Formula, System, Method, Remark, "Log10 of the reaction probability per collision from the gas (300 °C, if the layer doesn't block it)"
decomposition of surface-bound HCOOH to surface-bound HCOO and H on Ir(211) with 1.8 coadsorbed CH2CHCH2 per nm², slab area 1.09 × 10⁻¹⁴ cm² per cell, harmonic transition-state theory on RPBE//rev-vdW-DF2, "the barrier may be too low, as DFT didn't follow the whole path; any barrier to entering the layer is left out", -2.6
surface reaction CH3CH(CH3)OH_ads → CH3CH(CH3)O_ads + H_ads on Mo(110) with 10.7 × 10¹⁴ cm⁻² of preadsorbed F, slab area 1.12 × 10⁻¹⁴ cm² per cell, harmonic transition-state theory on rev-vdW-DF2, "this method missed its lab check on clean surfaces' barriers; the layer has a lower arrangement that the search missed; the barrier may be too high, as the path starts above the reactants' lowest state; any barrier to entering the layer is left out; may be too fast, as any rise to the separated fragments isn't counted", 0.0
reaction RhCp(CO)2* → Rh(CO)2* + (Cp)* on Rh(211) precovered with 1.7 (Cp) per nm², slab area 1.78 × 10⁻¹⁴ cm² per cell, harmonic transition-state theory on r2SCAN+rVV10//rev-vdW-DF2, "the same calculation in rev-vdW-DF2 missed its lab check on clean surfaces' barriers; the layer rearranges into a higher form than its reference, and a lower one may exist; the search may have missed a lower arrangement of the layer; the slab's lower magnetic state isn't used; may be too fast, as any rise to the separated fragments isn't counted", 0.0
the reaction CH3CH(CH3)OH* → CH3C(CH3)OH* + H* on Ru(0001) precovered with 1.9 chd per nm², "1.59 nm² cell, chd: 1,3-cyclohexadiene", harmonic transition-state theory on optB88-vdW//rev-vdW-DF2, "the same calculation in rev-vdW-DF2 missed its lab check on clean surfaces' barriers; any barrier to entering the layer is left out; may be too fast, as any rise to the separated fragments isn't counted", -3.7
the reaction Si2H6* → SiH3SiH2* + H* on Si-terminated CoSi2(111) precovered with 9.9 Cl per nm², 1.12 nm² cell, harmonic transition-state theory on r2SCAN+rVV10//rev-vdW-DF2, "the same calculation in rev-vdW-DF2 missed its lab check on clean surfaces' barriers; the layer has a lower arrangement that the search missed; the surface itself rearranges; the layer rearranges into a higher form than its reference, and a lower one may exist; may include a further rebuilding of the surface; a lower path may have been missed", -19.6